Simulation summary

chalcopyrite MgGeAs₂, magnesium-on-germanium antisite defect, in the growth that favours it most
functional: r2SCAN with HSE06 band edges
remark: further charges may be stable
formation energy with Fermi level at valence band top (charge -1): 2.32 eV
formation energy with Fermi level at valence band top (charge -2): 2.81 eV

(110) BaZn₁₃ surface (No. 226), top layer Zn, then 2 Zn
functional: r²SCAN
outer atoms move out from slab middle (Zn): -0.14 Å

(001) Ca₂MnTa₂O₈ surface (No. 15), top layer half a plane of O, then 2 O, O, Ca₂MnTa₂, O, 2 O, 2 O and 2 O, from the bulk band edges
functional: r2SCAN+U
ionization potential: 5.88 eV

Zn₂VN₃ (No. 36), vanadium vacancy
functional: r2SCAN with HSE06 band edges
zero phonon line (hole capture at charge +2): 1.39 eV
relaxation energy (hole capture at charge +2): 0.61 eV
mean phonon energy (hole capture at charge +2): 83 meV
lower bound on the Huang Rhys factor (hole capture at charge +2): 7.3
classical barrier to nonradiative capture (hole capture at charge +2): 0.25 eV
emission peak if radiative (hole capture at charge +2): 0.78 eV

(110) chalcopyrite MgSnP₂ surface, top layer MgSnP₂, then MgSnP₂
functional: r²SCAN
empty surface states below conduction bottom: 0.44 eV
tensile surface stress averaged over directions: 0.5 N/m

(010) ordered Hg₀.₅Cd₀.₅Te surface (No. 31), top layer half a plane of HgTe, then HgTe, from the bulk band edges
functional: HSE06
electron affinity: 4.70 eV

(010) Ca₂MnVO₆ surface (No. 11), top layer 2 O, then MnV, from the bulk band edges
functional: HSE06
ionization potential: 7.18 eV

(10-12) LaPd₂In surface (No. 194), top layer Pd, then LaPd
functional: r²SCAN
work function: 3.50 eV